formula, case, method, remark, initial-state In 1s core-level binding energy shift relative to the In average in the defect-free film [eV], initial-state In 1s core-level binding energy shift relative to the same atom in the defect-free structure [eV]
amorphous In-Zn oxide (In:Zn = 5:1), "In atom (bonded to 5 O; 3.49 Å from the defect) at an O vacancy (charge 0; the missing O was bonded to 3 In; nearest metals In at 2.3 Å, In at 2.3 Å, In at 2.4 Å, In at 2.8 Å and In at 3.2 Å)", r2SCAN meta-GGA, not checked against measurements; a learned potential made the glass; with the core hole its sign may differ, 0.43, -0.04
InGaZnO₄ in a low-density amorphous state at 4.75 g/cm³, "In atom (bonded to 4 O and 1 H; to 5 O without the defect; 2.26 Å from the defect) at an O vacancy holding one H (charge +1; as H on metal; the missing O was bonded to 2 In and 1 Ga; nearest metals Ga at 1.7 Å, In at 2.2 Å, In at 2.3 Å, Ga at 3.0 Å and Zn at 3.1 Å)", r2SCAN meta-GGA, "not checked against measurements; a learned potential made the glass; without the cell's charged background, about 0.2 eV higher per unit of positive charge; with the core hole its sign may differ", 0.41, 0.61
a-In–Ga–Zn–O with cation ratio In:Ga:Zn = 1:2:1, "In atom (bonded to 5 O; 3.60 Å from the defect) at an O vacancy holding one H (charge -1; as H on metal; the missing O was bonded to 2 Ga and 1 Zn; nearest metals Ga at 1.4 Å, Ga at 2.1 Å, Zn at 2.6 Å, Ga at 2.9 Å and Ga at 3.1 Å)", r2SCAN meta-GGA, "not checked against measurements; a learned potential made the glass; it may ionize in a larger cell; metals trap two of the electrons, and in HSE06 such forms are almost never as stable as charge +1; without the cell's charged background, about 0.2 eV higher per unit of positive charge; with the core hole its sign may differ", -0.42, -0.01